GGA-PBE run on ScYN2 [P4/mmm], (110) slab, 7.0 Å thick finished: ionization potential (IP) = 3.09 eV
GGA-PBE run on HfZrO4 [Cmmm] finished: formation energy = -3.48 eV/atom
RPBE run on GaAl [R-3m], (10-10) slab, 8.3 Å thick finished: work function = 3.85 eV
AM05 run on NaCl-type cadmium(II) selenide, (001) slab, 14.2 Å thick (remark: doubtful: it includes the strain energy of another functional's geometry) finished: specific surface energy = 0.32 J m⁻²
PW91 run on SnSSe, sheet (remark: doubtful) finished: ionization potential (IP) = 6.32 eV
GGA-PBEsol run on W2Mo [C2/m] finished: calculated energy gap = 0.00 eV
PET-MAD-S 1.6 (machine-learned potential) run on HfZrN2 [P4/mmm] finished: bulk modulus K = 218 GPa
GGA-PBEsol run on C54 titanium disilicide [Fddd], V_Ti^0 center, in the silicon-rich limit, using a cell of 36 atoms finished: E_f = 2.11 eV
GGA-PBEsol run on CsHClF [Ima2], S substituting for Cl, 1 in 8 finished: lattice parameter along the a axis = 8.416 Å, unit-cell parameter b = 7.074 Å, unit-cell parameter c = 6.454 Å, ⟨dNN⟩ at the dopant site = 1.714 Å, per-atom volume change ΔV/V0 = -1.184 %
GGA-PBEsol run on PdNiGe [P4/nmm], (001) surface, 18.6 Å film finished: work function = 4.41 eV
PET-MAD-S 1.6 (machine-learned potential) run on HfTiH4 [R-3m] finished: C44 = 24.23 GPa
PBE+D4 run on CuAu-ordered Ga2PAs [P-4m2] finished: atomic volume = 21.3 Å³/atom
PET-OMat-S (machine-learned potential) run on W2Si3C5 [R3m], B substituting for Si (site 2 of 3), 1 in 12 finished: ΔE_sub = 1.53 eV
GGA-PBEsol run on In2AlP3 [Imm2] finished: formation energy = -0.33 eV/atom
GGA-PBE run on rock-salt niobium(IV) carbide [Fm-3m], (001) slab, 8.9 Å thick finished: work function = 3.56 eV; vs measured: NbC (Fm-3m): work function = 4.02 eV (298 K)
MACE-MPA-0 (machine-learned potential) run on In3P2As [P3m1], (11-20) slab, 6.3 Å thick finished: specific surface energy = 0.53 J m⁻²
PBE+D3(BJ) run on hexagonal cadmium(II) telluride, (11-20) slab, 6.9 Å thick finished: E_vac − E_CBM = 3.58 eV; vs measured: CdTe (F-43m): electron affinity = 4.28 eV (p-type)
PET-OMat-S (machine-learned potential) run on Al2AsSb [R3m], (11-20) surface, 4.2 Å film finished: specific surface energy = 0.47 J m⁻²
GGA-PBE run on InGa6YN8 [P-42m], Zn_Ga center (site 1 of 3), 1 out of 12 (remark: doubtful) finished: total spin moment per cell = 0.333 Bohr magnetons, maximum local spin moment = 0.059 Bohr magnetons
RPBE run on L12 Pd3Sn [Pm-3m] finished: calculated energy gap = 0.00 eV
LDA run on GeSi3O8 [C2], neutral Si vacancy (site 2 of 2), 24-atom cell finished: calculated largest gap near EF = 2.643 eV, calculated gap between the highest occupied and lowest unoccupied levels = 0.933 eV
PET-OMAD-S (machine-learned potential) run on Cd5Zn5S2Te8 [P1], V_Cd^0 center (site 4 of 5), 40-atom cell, chemical potentials of the pure elements finished: E_f = 1.90 eV
HSE06@PBE run on Sn2SiGeO8 [P1] finished: calculated energy gap = 4.28 eV
SevenNet-l3i5 (machine-learned potential) run on Sn2ZnO3 [P2_1/m] (remark: doubtful: it includes the strain energy of another functional's geometry) finished: formation energy = -1.20 eV/atom
WC run on aluminium arsenide (AlAs), (001)-cut slab, about 8 Å thick, with indium in place of the outermost aluminum finished: near-Fermi-level density of states (DOS, window half-width ≈ 0.2 eV) = 0.407 states/eV per atom
GGA-PBEsol run on Ag2TaNbO6 [R-3], (11-20) slab, 10.9 Å thick finished: mean nearest-neighbour distance = 1.959 Å, film thickness (nucleus to nucleus) = 10.39 Å, minimum atomic pair distance r_min = 1.824 Å
PET-MAD-S 1.6 (machine-learned potential) run on SnHfO4 [Cmmm], Ga_Hf center, 1 out of 4 finished: ΔE_sub = 7.61 eV
PBE+D3(BJ) run on HfTiSe2Te2 [P3m1], As_Se center (next to 3 Hf), As doping level: 12.5% finished: near-Fermi-level density of states (DOS, window half-width ≈ 0.4 eV) = 0.362 states/eV per atom
PET-OMat-S (machine-learned potential) run on PtNiSi2 [Pmc2_1], (010) slab, 5.9 Å thick finished: specific surface energy = 1.84 J m⁻²
RPBE run on gold (Au), (001)-cut slab, thickness ≈ 10 Å finished: work function = 4.89 eV
GGA-PBEsol run on MgZn5O6 [P31m] finished: formation energy = -1.70 eV/atom
HSE06@PBE run on InGa3Se4 [P3m1], neutral Se vacancy (site 2 of 4), 32-atom cell (remark: doubtful) finished: calculated largest gap near EF = 0.616 eV